Computed values

With DFT-PBEsol, we obtain for Ru3Ni in Immm (at 4.5 GPa) a longest distance from Ni to its first shell of neighbours of 2.739 Å and a change in volume of -1.438 %.
With DFT-PBEsol, we obtain for monoclinic hafnium titanium nickel silicide Hf2TiNiSi8 in Pm ((001)-plane biaxial strain: +1.5%) a longest distance from Ni to its first shell of neighbours of 2.406 Å and a strain normal to the (001) plane of -1.397 %.
With DFT-r2SCAN, we obtain for orthorhombic intermetallic NiCu3 in Cmmm (under 4.5 GPa pressure) a longest distance from Ni to its first shell of neighbours of 2.859 Å and a change in volume of -2.389 %.
With DFT-PBE, we obtain for orthorhombic zirconium nickel silicide ZrNiSi2 in Pmn2_1 (+3% uniaxial strain parallel to [001]) a longest distance from Ni to its first shell of neighbours of 2.831 Å and a mean transverse strain of -0.864 %.
With DFT-PBEsol, we obtain for Ni3Sn2Sb2 in Cm (+1.5% biaxial strain in the (001) plane) a longest distance from Ni to its first shell of neighbours of 2.856 Å and a strain normal to the (001) plane of -1.325 %.
With DFT-PBE, we obtain for orthorhombic hafnium nickel germanide HfNiGe2 in Pmc2_1 ((001)-plane biaxial strain: +0.5%) a longest distance from Ni to its first shell of neighbours of 2.555 Å and a strain normal to the (001) plane of -0.504 %.
Calculations on orthorhombic iron nickel oxide Fe2Ni2O in Cmmm (-0.75% uniaxial strain parallel to [001]) with DFT-PBEsol yield a longest distance from Ni to its first shell of neighbours of 1.913 Å and a mean transverse strain of 0.203 %.
Calculations on orthorhombic palladium nickel germanide PdNiGe2 in Pmn2_1 (+3% uniaxial strain parallel to [001]) with DFT-PBEsol yield a longest distance from Ni to its first shell of neighbours of 2.953 Å and a mean transverse strain of -1.094 %.
Calculations on PtNi3Si4 in Pmc21 (-1% uniaxial strain along [100]) with DFT-PBE yield a longest distance from Ni to its first shell of neighbours of 2.813 Å and a mean transverse strain of 0.367 %.
Calculations on orthorhombic NiPtGeSi in Pmn2_1 ((100)-plane biaxial strain: +0.8%) with DFT-PBE yield a longest distance from Ni to its first shell of neighbours of 2.968 Å and a strain normal to the (100) plane of -0.962 %.
Calculations on orthorhombic intermetallic MnFe2Pd4Ni5 in Pmm2 ((001)-plane biaxial strain: +1%) with DFT-PBEsol yield a longest distance from Ni to its first shell of neighbours of 2.683 Å and a strain normal to the (001) plane of -1.128 %.
Calculations on monoclinic intermetallic Fe2Co3Ni in Cm ((100)-plane biaxial strain: +0.75%) with DFT-PBE yield a longest distance from Ni to its first shell of neighbours of 2.847 Å and a strain normal to the (100) plane of -0.668 %.
Calculations on orthorhombic iron nickel boride FeNiB2 in Pmc2_1 ((001)-plane biaxial strain: +0.75%) with DFT-PBEsol yield a longest distance from Ni to its first shell of neighbours of 2.151 Å and a strain normal to the (001) plane of -0.753 %.
With DFT-PBE, we obtain for wolframite-type WNiO4 (-2.4% uniaxial strain parallel to [100]) a longest distance from Ni to its first shell of neighbours of 2.070 Å and a mean transverse strain of 0.711 %.
With DFT-PBE, we obtain for monoclinic palladium nickel silicide PdNi3Si4 in Pm (-1% uniaxial strain parallel to [100]) a longest distance from Ni to its first shell of neighbours of 2.791 Å and a mean transverse strain of 0.324 %.
With DFT-PBE, we obtain for monoclinic ordered PtNiGe0.5Si1.5 in Pm (+2.4% uniaxial strain parallel to [001]) a longest distance from Ni to its first shell of neighbours of 2.965 Å and a mean transverse strain of -0.740 %.
Calculations on B31 NiSi ((001)-plane biaxial strain: -3%) with DFT-PBE yield a longest distance from Ni to its first shell of neighbours of 2.759 Å and a strain normal to the (001) plane of 3.403 %.
Calculations on orthorhombic NiCoGeSi in Pmc2_1 with DFT-PBE yield a longest distance from Ni to its first shell of neighbours of 2.800 Å.
With DFT-PBEsol, we obtain for orthorhombic intermetallic Fe4Co3Ni in Pmm2 ((010)-plane biaxial strain: +1%) a longest distance from Ni to its first shell of neighbours of 2.547 Å and a strain normal to the (010) plane of -0.651 %.
Calculations on orthorhombic potassium sodium nickel fluoride KNaNiF4 in Fmm2 (under 2.5 GPa pressure) with DFT-PBE yield a longest distance from Ni to its first shell of neighbours of 2.053 Å and a change in volume of -4.296 %.
Calculations on W4FeNiB4 in C2/m (-1.5% biaxial strain in the (100) plane) with DFT-PBEsol yield a longest distance from Ni to its first shell of neighbours of 2.071 Å and a strain normal to the (100) plane of 1.153 %.
Calculations on monoclinic platinum palladium nickel silicide Pt2PdNiSi4 in Pm (-1% uniaxial strain parallel to [001]) with DFT-PBE yield a longest distance from Ni to its first shell of neighbours of 2.857 Å and a mean transverse strain of 0.348 %.
Calculations on monoclinic platinum nickel silicide Pt3NiSi4 in Pm ((001)-plane biaxial strain: -0.5%) with DFT-PBE yield a longest distance from Ni to its first shell of neighbours of 2.881 Å and a strain normal to the (001) plane of 0.510 %.
Calculations on orthorhombic intermetallic Fe3Co2Ni in Cmmm with DFT-PBE yield a longest distance from Ni to its first shell of neighbours of 3.022 Å.